{"compound": "ZrAl3-type Pd3In", "space_group": "I4/mmm", "system": "-1% biaxial strain in the (100) plane", "method": "PET-MAD-S 1.6 (machine-learned potential)", "volume per atom [Å3/atom]": 15.9}
{"compound": "orthorhombic Cu₂HgTe₂", "space_group": "Pmmn, #59", "method": "r²SCAN", "volume per atom [Å3/atom]": 22.3}
{"compound": "cubic HfNH", "space_group": "F4̄3m, #216", "method": "revPBE0", "calculated energy gap [eV]": 3.77}
{"compound": "monoclinic NiNb₂O₆", "space_group": "C2/m, #12", "lab value": "NiNb2O6 (columbite-type orthorhombic, Pbcn): band gap = 2.2 eV", "method": "PBEsol+SOC", "calculated energy gap [eV]": 0.59}
{"compound": "trigonal TaPt₂SSe₅", "space_group": "P3m1, #156", "system": "at 2 GPa", "method": "HSE06+D3(BJ)", "near-Fermi-level density of states (DOS, window half-width ≈ 0.2 eV) [states/eV per atom]": 0.234}
{"compound": "LiNbO3-type ZnTiO₃", "space_group": "R3c, #161", "system": "-3% uniaxial strain along [0001]", "lab value": "unstrained ZnTiO3 (R-3): band gap = 3.06 eV", "method": "HSE", "calculated energy gap [eV]": 4.58}
{"compound": "tetragonal GaAl₂BN₄", "space_group": "I4̄2m, #121", "system": "-1% biaxial strain in the (001) plane", "method": "r2SCANh", "calculated smallest direct gap [eV]": 4.428}
{"compound": "trigonal GeSiCSn", "space_group": "P3m1, #156", "method": "MACE-MPA-0 (machine-learned potential)", "formation energy per atom [eV/atom]": 0.36}
{"compound": "ZrNbMo2Ge2", "space_group": "P4mm", "method": "HSEsol", "calculated energy gap [eV]": 0.00}
{"compound": "orthorhombic RbTlInNbTe₄", "space_group": "I222, #23", "method": "PET-OMat-S (machine-learned potential)", "formation energy per atom [eV/atom]": -0.47}
{"compound": "orthorhombic InS", "space_group": "Pnnm, #58", "lab value": "band gap = 1.9 eV (orthorhombic)", "method": "HSE", "calculated energy gap [eV]": 2.49}
{"compound": "In2TaNbO8", "space_group": "P2", "system": "+1.5% biaxial strain in the (010) plane", "method": "r²SCAN", "strain-induced change in total energy [meV atom⁻¹]": 5.068, "mean biaxial stress (tension positive) [GPa]": 4.453}
{"compound": "Nb3Cu", "space_group": "Pm-3n", "method": "r²SCAN", "near-Fermi-level density of states (DOS, window half-width ≈ 0.2 eV) [states/eV per atom]": 1.330}
{"compound": "tetragonal MgCuZnCdSe₄", "space_group": "I4̄, #82", "system": "at 4 GPa", "method": "r²SCAN", "volume change [%]": -5.880}
{"compound": "ScPd2Al3", "space_group": "P6/mmm", "method": "PET-OMat-S (machine-learned potential)", "polycrystalline shear modulus in the Voigt-Reuss-Hill approximation [GPa]": 58.39, "VRH-averaged elastic modulus E [GPa]": 150.2, "elastic modulus C11 [GPa]": 176.9, "elastic modulus C12 [GPa]": 69.67, "elastic modulus C13 [GPa]": 84.63, "elastic modulus C33 [GPa]": 239.3}
{"compound": "berndtite (SnS₂)", "space_group": "P3̄m1, #164", "method": "DFT-LDA", "volume per atom [Å3/atom]": 21.6}